Calculated properties

MoSe2, V substituting for Mo in a sheet, 8.33% V / r2SCAN meta-GGA / vertical distance between the top and bottom atoms: 3.320 Å / ⟨d⟩ from the doped site to its 6 NNs: 2.484 Å / change in the in-plane area per atom: -0.163 %